Co3AgCu2Au2 in R3m, no. 160 by PBEsol -> enthalpy of formation 0.24 eV per atom
Cs2MgZnP2 in P-4m2 by r2SCAN -> enthalpy of formation -0.64 eV per atom
Cu2ZnTiS2Se2 in P1, no. 1 by PBEsol -> enthalpy of formation -0.66 eV per atom
Co2NiPt2 in R3m, no. 160 by PET-OMat-S (machine-learned potential) -> enthalpy of formation 0.05 eV per atom
Cr4Ga in I4/m, no. 87 by RPA@PBEsol (remark: doubtful: it includes the strain energy of another functional's geometry) -> enthalpy of formation 0.12 eV per atom
Ru3Co4Ga in P4/mmm, no. 123 by r2SCAN (remark: doubtful: it includes the strain energy of another functional's geometry) -> enthalpy of formation 0.22 eV per atom
KSnTa2O6 in Fm-3m by r2SCAN -> enthalpy of formation -2.54 eV per atom
K3TeO4F in P-43m, no. 215 by r2SCAN -> enthalpy of formation -1.86 eV per atom
BeCu2PbSe4 in I-42m by PET-OMAD-S (machine-learned potential) -> enthalpy of formation -0.31 eV per atom
PdNi7Ge4 in P-3m1, no. 164 by r2SCAN -> enthalpy of formation -0.25 eV per atom
MnFeIn in Pnma, no. 62 by r2SCAN -> enthalpy of formation 0.08 eV per atom
Sr2W3O8 in C2/m, no. 12 by HSE06 (remark: doubtful: it includes the strain energy of another functional's geometry) -> enthalpy of formation -2.23 eV per atom